Computed values

formula; case; functional; remark; harmonic frequency ω [cm-1]
hydroxylated (101) face of α-cristobalite SiO2 with 4.9 OH nm⁻² present as single silanols; band of the Hf-N stretch of NH2 bonded to Hf and N (one mode per cell) at the reacting site after the step O-HfCl3* + N2H4 → O-HfCl2(NHNH2)* + HCl (earlier: HfCl4 binds at O-H and loses Cl as HCl), supercell cross-section 1.6 nm²; rev-vdW-DF2; "such values missed their lab check in r2SCAN+rVV10; the product may have lower forms; less sure, as it couples to atoms that were held"; 348